r²SCAN+rVV10//PBE0-D3(BJ) predicts that the gas-phase reaction cyclo[CH2CH2CH2CH2CHCH] → cyclo[CH2CH2CHCH2CHCH] + H (remark: not checked against measurements) has a molar enthalpy of reaction at 298 K of 387.0 kJ mol⁻¹.

r²SCAN-D4//ωB97X-D3(BJ) gives the gas-phase silylation AlF3 + SiH4 → Al(SiH3)F2 + HF (remark: not checked against measurements) an enthalpy change from reactants to products at 298 K of 165.0 kJ mol⁻¹.

rev-vdW-DF2//PBE0-D3(BJ) gives the gas-phase reaction Al(C2H5)F2 → AlHF2 + C2H4 (remark: the same calculation in ωB97M-V missed its lab check) a molar enthalpy of reaction at 298 K of 118.4 kJ mol⁻¹.

PBE0-D3(BJ)//ωB97X-D3(BJ) gives the gas-phase reaction SiCl3(CH2CH2CH3) + Si(NH2)3 → SiCl2(CH2CH2CH3) + SiCl(NH2)3 (second reactant: a molecular model of a K centre, which is a threefold Si with an unpaired electron; surface modeled: silicon nitride) (remark: not checked against measurements) an enthalpy change from reactants to products at 298 K of -30.7 kJ mol⁻¹.

ωB97M(2)//PBE0-D3(BJ) predicts that the gas-phase reaction SiH3N(CH3)2 → SiH3NCH3 + CH3 (remark: not checked against measurements) has a molar enthalpy of reaction at 298 K of 362.2 kJ mol⁻¹.

PW6B95-D3(BJ)//ωB97X-D3(BJ) gives the gas-phase addition WOF4 + SiH4 → WH(SiH3O)F4 (remark: not checked against measurements) an enthalpy change from reactants to products at 298 K of 12.0 kJ mol⁻¹.

ωB97M-V//PBE0-D3(BJ) gives the gas-phase reaction RhBr3 + SiH4 → RhHBr2 + SiH3Br (remark: not checked against measurements; a ground state's spin is unsure) a reaction enthalpy change, ΔH_rxn (298 K) of -65.2 kJ mol⁻¹, a ΔrG (298 K, 1 bar) of -73 kJ mol⁻¹, a ΔrG (500 K, 1 bar) of -80 kJ mol⁻¹ and a ΔrG (700 K, 1 bar) of -87 kJ mol⁻¹.

ωB97M-V//PBE0-D3(BJ) predicts that the gas-phase reaction Pt(acac)2 → Pt(CH3C(O)CHCO)(acac) + CH3 (acac: acetylacetonate) (remark: not checked against measurements) has a molar enthalpy of reaction at 298 K of 337.2 kJ mol⁻¹.